Calculated properties

amorphous oxide with a metal composition of In:Ga:Zn = 5:1:3, Zn atom (bonded to 4 O; 1.76 Å from the defect) at an O vacancy (charge +2; the missing O was bonded to 2 In and 2 Zn; nearest metals Zn at 1.8 Å, Zn at 2.0 Å, In at 2.4 Å, In at 2.4 Å and Ga at 3.1 Å) by LAK on r2SCAN geometries (remark: such values missed their lab check; a learned potential made the glass; includes a lasting rearrangement of the glass) -> quadrupole coupling C_Q of ⁶⁷Zn -22.9 MHz
amorphous oxide with a metal composition of In:Ga:Zn = 3:2:1, O atom (bonded to 2 In, 1 Ga and 1 Zn; 2.47 Å from the defect) at interstitial H (charge +1; as a hydroxyl; nearest metals Ga at 2.4 Å, Ga at 2.6 Å, Ga at 2.6 Å, In at 2.6 Å and In at 2.9 Å) by r2SCAN meta-GGA (remark: such values missed their lab check; a learned potential made the glass) -> quadrupole coupling C_Q of ¹⁷O 2.81 MHz, field-gradient asymmetry η 0.84
the gas-phase ion-pair formation e⁻ + Ni(CO)(PF3) → Ni(PF3)⁻ + CO⁺ + e⁻ by CCSD(T)//ωB97X-D3(BJ) (remark: not checked against measurements; some of this molecule's thresholds have a large triples correction; spin-contaminated) -> thermochemical threshold energy at 0 K 15.17 eV
Mo at the Σ9 (221)[1-10] symmetric tilt grain boundary in fcc Ir, substituting for Ir 2.4 Å from the boundary plane, one solute atom per 0.89 nm² by r2SCAN meta-GGA (remark: this method missed its lab check) -> segregation energy from a substitutional site in bulk Ir (negative if bound) 0.31 eV
amorphous Ga-Zn oxide (Ga:Zn = 1:2), O atom (bonded to 4 Zn; 2.90 Å from the defect) at an O vacancy holding two H (charge 0; as two H on metals; the missing O was bonded to 1 Ga and 3 Zn; nearest metals Zn at 2.0 Å, Ga at 2.2 Å, Zn at 2.3 Å, Zn at 2.3 Å and Ga at 3.3 Å) by r2SCAN meta-GGA (remark: not checked against measurements; a learned potential made the glass; with the core hole its sign may differ) -> initial-state O 1s binding-energy shift (relative to its element's mean in the defect-free film) -0.12 eV, initial-state O 1s binding-energy shift (relative to the same atom without the defect) 0.01 eV
amorphous SiO₂ surface with an OH density of 4.1 nm⁻², etch step (*O)SiF3 + HF(g) + NH3(g) → *OH + NH3(g) + SiF4(g) (HF breaking the last Si-O back bond, with NH3 as the proton's relay; once the site has reacted with 2 HF), initial bond lengths at one Si site: Si–F 1.57, 1.57, 1.57 Å, Si–O 1.59 Å, cell area 1.45 nm² by r2SCAN+rVV10 (remark: not checked against measurements; one patch of a glass that a learned potential made; one site of one small amorphous model; the surface is metastable, as it has a lower form) -> desorption energy of both gaseous products 1.03 eV
β-Si₃N₄(0001) surface with 6.0 NH₂ and 6.0 NH groups per nm², etch step (*N)2(*NH)Si(NH2) + HCl(g) → (*N)2(*NH)SiCl + NH3(g) (HCl replacing NH2), in-plane supercell area: 1.50 nm2 by r2SCAN+rVV10 (remark: not checked against measurements; a proton is already shared or passed in the adsorbed state) -> adsorption energy before reaction (negative if bound) -1.07 eV
the aqueous cleavage of the Si-N bond of Si(OH)3-N(CH3)SiH3 (a cluster model of SiCN) by HF with H3O⁺, 3 further explicit waters, etchant at 1 mol/L, its parts already together, associative path by r2SCAN-D4/SMD//B3LYP-D4 (remark: this method missed its lab check) -> Gibbs energy of the reactant complex relative to the separated reactants (25 °C) 3.7 kJ/mol, Gibbs energy of the first transition state relative to the separated reactants (Si-F forms and H transfer, 25 °C) 14.3 kJ/mol, Gibbs energy of the intermediate relative to the separated reactants (adduct, 25 °C) -28.5 kJ/mol, Gibbs energy of the second transition state relative to the separated reactants (Si-N breaks, 25 °C) -7.3 kJ/mol, Gibbs energy of the product complex relative to the separated reactants (25 °C) -80.1 kJ/mol
the reaction SiHCl3* → SiHCl2* + Cl* on Si-terminated CoSi2(111) precovered with 3.4 (EtCp) per nm², 1.49 nm² cell by harmonic transition-state theory on RPBE//rev-vdW-DF2 (remark: the layer has a lower arrangement that the search missed; the barrier may be too high, as the path starts above the reactants' lowest state; the barrier may be too low, as DFT didn't follow the whole path) -> log10 of the reaction probability per collision from the gas (300 °C, if the layer doesn't block it) -22.3
Au at the coincidence interface of Cu(111) with N-terminated WC-type TaN(0001), one solute atom per 0.66 nm², matched at 4:3 surface cells, rotated by 30°, TaN strained by -0.6% and -0.6% by RPBE (remark: not checked against measurements; an idealized interface, with no sites tried inside the TaN) -> segregation energy from a substitutional site in bulk Cu (negative if bound) (most stable site) -0.07 eV
ordered Hf₀.₅Zr₀.₅O₂ (space group Pc), substitutional Y impurity at the Hf site (Y_Hf), polar orthorhombic phase, Hf and Zr in alternate (001) planes, charge +1, spin 1, about C1 symmetry, nucleus: Hf with 7 O at 2.01 to 2.20 Å, 2.2 Å from the atom with the most spin by r2SCAN on HSE06 geometries (remark: a lower, rearranged state exists; the defect's images may have set the spin's place) -> net spin on the atom (in its Voronoi cell) -0.021 electrons
OH-terminated amorphous HfO₂ (6.7 OH nm⁻²), surface O atom (bonded to 2 H and Hf; donating an H bond to O; 3.0 Å below the adsorbate-free surface's top heavy atom) beside reacted SiBr4 (split into Br3Si (on O) and Br (on Hf)), coverage = 0.84/nm2 by r2SCAN+rVV10 (remark: one small patch, and a learned potential made the glass; other products may be lower) -> shortest bond length O-H 0.97 Å, longest bond length O-H 0.99 Å, bond length O-Hf 2.33 Å, hydrogen-bond length from H to its acceptor (donated to O) 1.74 Å